Calculated properties

When the reaction CHC(C)O* + O* → CC(C)O* + OH* on the Mo(111) surface is calculated with rev-vdW-DF2 (remark: this method missed its lab check), the E_act vs. separately adsorbed reactants is 1.84 eV.
We ran rev-vdW-DF2 on CH3CH2CH2C/RuSi(110) (CsCl-type, Ru/Si-terminated) and found that its shortest C-Si distance (adsorbate C, surface Si) is 1.84 angstrom, its shortest C-Ru distance (adsorbate C, surface Ru) is 2.09 angstrom and its maximum C–C bond distance in the adsorbate is 1.54 angstrom.
When the gas-phase dissociative electron attachment e⁻ + Nb(NtBu)Br2 → NbBr2 + NtBu⁻ is calculated with B2GP-PLYP-D3(BJ)//ωB97X-D3(BJ) (remark: not checked against measurements), the thermodynamic threshold (T = 0 K) is 5.55 eV.
We ran transition-state theory on r2SCAN+rVV10 on the reaction H* + H* → H2(g) (recombinative desorption) at two top atoms that surface each other across a trough (Ge-H and Ge-H) on H-covered Si(110) (1.25 nm² cell) (remark: this method missed its lab check on barriers) and found that its log10 of the rate constant in s⁻¹ at 400 °C is 0.9, its log10 of the rate constant in s⁻¹ at 600 °C is 4.1, its log10 of the rate constant in s⁻¹ at 800 °C is 6.1 and its log10 of the rate constant in s⁻¹ at 1000 °C is 7.5.